Simulation summary

* Rb2Li2CaZnSe4 (C222), +3.38% shear strain between [010] and [001]: PBE0 calculated energy band gap 3.72 eV
* wurtzite MgSe (P63mc): DSH calculated energy band gap 4.43 eV [experimental value: MgSe (zincblende, F-43m): band gap 4.0 eV]
* CsRbH4N2 (Pm): hybrid DFT (HSE06) calculated energy band gap 3.37 eV
* Al3InSe4 (Pm-3m), -0.8% uniaxial strain along [110]: DFT (r2SCAN) calculated energy band gap 0.00 eV